Simulation summary

Task: estimate the RPBE + harmonic transition-state theory on rescaled rev-vdW-DF2 geometries and vibrations result for inward migration of S at the IrSi(011) surface with Si termination (axes b < a < c, 1.3 S atoms/nm², from its most stable site on the surface to that up to 2.15 Å deep) (remark: not checked against measurements; a whole plane shifted sideways, so it may depend on the slab's size; a lower route may have been missed; the saddle leads to a state with a displaced host atom).
Answer: base-10 logarithm of the rate constant in s⁻¹ at 200 °C -33.0, base-10 logarithm of the rate constant in s⁻¹ at 300 °C -25.0 and base-10 logarithm of the rate constant in s⁻¹ at 400 °C -19.4